Simulation summary

* diamond cubic silicon, complex of a substitutional Al atom and a substitutional Au atom, charge -1, spin 1/2, about Cs symmetry, nucleus: Si with 3 Si at 2.32 to 2.37 Å and 1 Au at 2.40 Å, with the most spin, mean of 2 alike: HSE (remark: the isotropic part lacks core polarization) weakest principal silicon-29 hyperfine coupling -69.6 MHz, ²⁹Si principal hyperfine coupling constant (intermediate in magnitude) -71.0 MHz, silicon-29 hyperfine interaction along the principal axis of strongest coupling -139 MHz